DFT results

r2SCAN predicts that interstitial Be at the Ga core of the 90° Shockley partial in GaAs [F-43m] (Burgers vector 1/6⟨112⟩, line along ⟨110⟩, glide plane (111), core structure: glide set, with the double-period reconstruction, one defect per 16.0 Å of line) has a nearest-neighbor distance of Be in bulk, q = +2 of 2.41 Å and a net charge on the beryllium atom from Löwdin population analysis, for the bulk defect with total charge +2 of 1.48 e.